{"formula": "monoclinic SiO2", "sg": "C2", "xc": "GGA-PBEsol", "lowest ω_opt(Γ) (< 0 if imaginary) [cm^-1]": 48.28, "mean electronic dielectric constant ε∞": 2.060, "directionally averaged long-wavelength refractive index": 1.435, "lab value": "SiO2 (amorphous): electronic permittivity = 2.13 (293 K, square of refractive index); SiO2 (quartz, P3121): refractive index = 1.555 (average index)"}
{"formula": "NaGeP", "sg": "R3m", "xc": "GGA-PBEsol", "lowest ω_opt(Γ) (< 0 if imaginary) [cm^-1]": 106.3, "mean electronic dielectric constant ε∞": 10.62, "mean phonon thermal conductivity κph at a temperature of 300 K [W m-1 K-1]": 6.788, "lattice thermal conductivity perpendicular to the c axis at 300 K [W m-1 K-1]": 9.046, "κL along the c axis at 300 K [W m-1 K-1]": 2.271, "average κL at 300 K (isotopically pure) [W m-1 K-1]": 7.239}